Computed values

When Sc4Ru3Pd in Cmmm is calculated with rSCAN, the density of states within about 0.2 eV of the Fermi level is 0.484 states/eV per atom.
We ran vdW-DF-cx on Zr<sub>2</sub>Ag<sub>2</sub>Ga<sub>3</sub>Sn in #69 (remark: doubtful: it includes the strain energy of another functional's geometry) and found that its energy of formation is -0.41 eV per atom.